Task: estimate the optB88-vdW result for H6O2ICl (space group R3m, no. 160) (-1% biaxial strain parallel to (0001)) (remark: doubtful: it relaxed to a cell whose proportions differ from the given one's by over 8%).
Answer: mean atomic volume 12.8 Å^3/atom

Q: What does DFT (LDA) give for BaCaSbH (space group P-6m2)?
A: The highest Γ-point phonon frequency of the simulation cell is 896.9 cm-1.